r²SCAN predicts that Ga replacing Au (Ga(Au)) in Ni3AuO (Pm-3m) (1 in 7) has a substitution energy of -0.91 eV. BEEF-vdW gives Tl substituting for In (site 2 of 2) in KYIn2Cl6 (R3) (1 in 6) (remark: doubtful: it includes the strain energy of another functional's geometry) a substitution energy of -0.39 eV. LDA predicts that Br replacing Se (Br(Se)) (site 2 of 3) in Zn6S2Se3Te (Cm) (1 in 9) (remark: doubtful: it includes the strain energy of another functional's geometry) has a substitution energy of 1.29 eV. revTPSS predicts that Ga substituting for Al (next to 3 Mg and 6 Y) in MgYAl (P31m) (1 in 9) (remark: doubtful: it includes the strain energy of another functional's geometry) has a substitution energy of -0.66 eV. r²SCAN predicts that Mo replacing Cr (Mo(Cr)) in CrFeIr2 (Pmm2) (1 in 8) (remark: doubtful: the cells may be in different spin or electronic states, so their differences needn't come from the stated change) has a substitution energy of -6.15 eV. r2SCAN+SOC gives Lu substituting for La (next to 10 Mg and 3 Pd) in Mg4La2PtPd (Amm2) (1 in 6) a substitution energy of 0.28 eV. LDA gives Nb replacing Mo (Nb(Mo)) in MoCu (P4/mmm) (1 in 16) (remark: doubtful: it includes the strain energy of another functional's geometry) a substitution energy of -0.25 eV. PBEsol predicts that Pb replacing Sn (Pb(Sn)) (site 5 of 7) in Ni6Sn7Bi (Pm) (1 in 14) has a substitution energy of 0.69 eV. PET-OMat-S (machine-learned potential) predicts that Fe replacing Cu (Fe(Cu)) in chalcopyrite CuBS2 (1 in 8) has a substitution energy of 1.11 eV. HSE06 gives Mg replacing Zn (Mg(Zn)) (next to 8 Ca) in Ca6AuZn5 (C2/m) (1 in 15) (remark: doubtful: it includes the strain energy of another functional's geometry) a substitution energy of 0.32 eV. HSE06 predicts that Co replacing Pd (Co(Pd)) in PtPd3In4 (R3) (1 in 12) has a substitution energy of 1.19 eV. PBEsol predicts that Hf replacing Ti (Hf(Ti)) in NiAs-type titanium monoselenide (1 in 18) has a substitution energy of 0.19 eV. LDA predicts that Sn replacing Si (Sn(Si)) in titanium disilicide (P3_212) (1 in 18) (remark: doubtful: it includes the strain energy of another functional's geometry) has a substitution energy of 1.33 eV. r²SCAN gives N substituting for O (site 1 of 5) in Sr4Ti4O11 (Pmm2) (1 in 22) a substitution energy of 3.21 eV. r²SCAN predicts that Lu replacing Sc (Lu(Sc)) (site 1 of 3) in Sc3Zr (C2/m) (1 in 24) has a substitution energy of 0.09 eV. r2SCAN+rVV10 gives Pd substituting for Rh in LiZrRhSn (F-43m) (1 in 8) a substitution energy of 1.31 eV.